{"compound": "cubic C", "space_group": "Fd-3m, cubic", "system": "shear displacement of 1/6[11-2] across the (111) slip plane, in the glide set, with 2×10²⁰ free holes per cm³", "method": "r²SCAN", "remark": "not checked against measurements", "unstable stacking-fault energy, relaxed only along the normal [mJ/m²]": 5696, "normalised shear displacement at the peak of the γ-line, out-of-plane relaxation only": 0.5, "maximum restoring stress, relaxation along the plane normal only [GPa]": 130.60, "γ-surface energy at the full slip vector, atoms relaxed only perpendicular to the slip plane [mJ/m²]": 294}
{"compound": "a-InGaZnO (In:Ga:Zn = 1:2:1)", "system": "In atom (bonded to 6 O; 3.46 Å from the defect) at interstitial H (charge -1; as a hydroxyl; nearest metals Zn at 2.5 Å, Zn at 2.5 Å, Zn at 2.5 Å, Ga at 3.2 Å and Ga at 3.2 Å)", "method": "r²SCAN", "remark": "not checked against measurements; a learned potential made the glass; metals trap two of the electrons, and in HSE06 such forms are almost never as stable as charge +1; includes a lasting rearrangement of the glass; without the cell's charged background, about 0.2 eV higher per unit of positive charge; with the core hole its sign may differ", "initial-state In 1s core-level binding energy shift relative to the In average in the defect-free film [eV]": -0.25, "defect-induced initial-state shift in the In 1s binding energy of the same atom [eV]": -0.13}
{"compound": "tetragonal TiO2", "space_group": "P42/mnm, tetragonal", "system": "decohesion between adjacent (100) planes, rutile-type structure, cut between atomic planes 0.50 Å apart, with O outermost on both sides", "method": "r²SCAN", "remark": "on a k-mesh that may miss the band edges", "calculated band gap at a rigid opening of 0.15 Å [eV]": 2.23, "calculated band gap at a rigid opening of 0.3 Å [eV]": 2.25, "calculated band gap at a rigid opening of 0.45 Å [eV]": 2.27, "calculated band gap at a rigid opening of 0.51 Å [eV]": 2.28, "calculated band gap at a rigid opening of 0.6 Å [eV]": 2.29, "calculated band gap at a rigid opening of 0.8 Å [eV]": 2.31}
{"compound": "unsupported 8-cation-layer (110) slab cleaved from ferroelectric o-HfO2 (Pca21)", "system": "polar axis c, with 2 H2O taken up on each face per 36 Å² cell", "method": "one-shot HSE06 on r2SCAN+rVV10 orbitals and geometries", "remark": "this method missed its lab check; sensitive to the arrangement of H; the k-mesh can miss a band edge", "IE from the bulk valence band edge (two-face mean) [eV]": 7.52}
{"compound": "gas-phase protolysis Ir(MeCp)(cod) + HCOOH → Ir(HCOO)(cod) + MeCpH", "system": "MeCpH: 1-methylcyclopentadiene, cod: 1,5-cyclooctadiene", "method": "transition-state theory with Eckart tunneling on PBE0-D3(BJ)//ωB97X-D3(BJ)", "remark": "the same calculation in ωB97M-V missed its lab check on rates; part of the path wasn't followed, so the barrier may be higher", "base-10 logarithm of the limiting high-pressure rate constant k_∞ in cm³ molecule⁻¹ s⁻¹ at 100 °C": -29.3, "base-10 logarithm of the limiting high-pressure rate constant k_∞ in cm³ molecule⁻¹ s⁻¹ at 200 °C": -26.3, "base-10 logarithm of the limiting high-pressure rate constant k_∞ in cm³ molecule⁻¹ s⁻¹ at 300 °C": -24.4, "base-10 logarithm of the limiting high-pressure rate constant k_∞ in cm³ molecule⁻¹ s⁻¹ at 400 °C": -23.0}
{"compound": "aqueous conversion of [Co(C2H4O7P2)(H2O)4]²⁻ (octahedral, quartet, ligand bound by 2 phosphoryl O, protonated at alcohol O) to [Co(C2H4O7P2)(H2O)3]²⁻ (trigonal bipyramidal, quartet, ligand bound by 2 phosphoryl O, protonated at alcohol O)", "system": "balanced by liquid water; ligand, in any protonation state: 1-hydroxyethane-1,1-diphosphonate", "method": "PBE0-D3(BJ)/SMD//B3LYP-D4 with no outer waters", "remark": "not checked against measurements", "ΔG⦵ at 25 °C [kJ mol⁻¹]": 8.5}
{"compound": "AlH2(CH2CHCH2)(a) → AlH2(a) + CH2CHCH2(a), NiAl(110), Al/Ni termination", "method": "RPBE//rev-vdW-DF2", "remark": "this method puts whole depositions too far uphill", "reaction energy for separately adsorbed reactants and products [eV]": 0.51}
{"compound": "surface reaction SiOC(CH3)(CHC(CH3)(O))(ads) → acac(ads) + Si(ads) on Rh(111)", "system": "acac: acetylacetonate", "method": "rev-vdW-DF2", "remark": "not checked against measurements", "reaction energy for separately adsorbed reactants and products [eV]": 0.29}